First-principles data

Y3CrAl3Si2 (space group P-62m, hexagonal); DFT (r2SCAN); n(Si 3p) per atom summed over filled states 3.0; barycentre of the filled part of the Si 3p band referenced to the Fermi energy -2.99 eV
SnN2Se2 (space group C2/m); r²SCAN+rVV10; average QTAIM atomic volume of Sn 16.5 Å³; average QTAIM atomic volume of N 19.2 Å³; average QTAIM atomic volume of Se 33.4 Å³
Cs2TaBr5Cl (space group I4mm); r²SCAN+rVV10; V_zz(Cs) -2.03 ×10²¹ V/m²; cesium electric field gradient (EFG) asymmetry parameter 0.66; Cs quadrupolar coupling constant C_Q (absolute value) 0.169 MHz; highest NQR transition frequency for Cs 0.034 MHz; V_zz(Ta) 16.3 ×10²¹ V/m²; tantalum electric field gradient (EFG) asymmetry parameter 0.00
C4H5N3O5 (space group P-1, triclinic); r²SCAN+rVV10; hole effective mass m_h* at 11° from the (001) normal 1.9 m₀; hole mass along an axis tilted 10° from [110] 7.9 m₀
jeppeite (K2Ti6O13); DFT (r2SCAN); n(K 3p) per atom summed over filled states 6.0; barycentre of the filled part of the K 3p band referenced to the valence band edge E_v -11.04 eV; n(Ti 3d) per atom summed over filled states 2.0; barycentre of the filled part of the Ti 3d band referenced to the valence band edge E_v -2.91 eV; n(O 2p) per atom summed over filled states 4.9; barycentre of the filled part of the O 2p band referenced to the valence band edge E_v -2.10 eV
MnNbF6 (space group Fm-3m, cubic); r²SCAN+U; n(Mn 3d) per atom summed over filled states 5.1; barycentre of the filled part of the Mn 3d band referenced to the valence band edge E_v -4.03 eV; n(Nb 4d) per atom summed over filled states 2.5; barycentre of the filled part of the Nb 4d band referenced to the valence band edge E_v -5.75 eV; n(F 2p) per atom summed over filled states 5.6; barycentre of the filled part of the F 2p band referenced to the valence band edge E_v -6.88 eV
Zr3Ir2AuAl3 (space group P-62m, hexagonal); DFT (r2SCAN); volume-normalised absorption cross-section of a small spherical particle in water over 400–700 nm 13 μm²/μm³; volume-normalised absorption cross-section of a small spherical particle in water over 700–1350 nm 3.8 μm²/μm³
KGa(CO3)2 (space group R-3, rhombohedral); r²SCAN+SOC; SOC-corrected r2SCAN band gap 4.62 eV